DFT results

The Fe–V exchange defect in Fe2V4O13 (iron tetrapolyvanadate) in No. 14 (charge: 0) was studied in r2SCAN+U, where its energy to exchange two nearby atoms equals 1.58 eV.

Within r²SCAN, Fe and Sn on each other's sites in FeSn2 in I4/mcm (charge: 0) is found to have an energy to exchange two nearby atoms of 2.95 eV.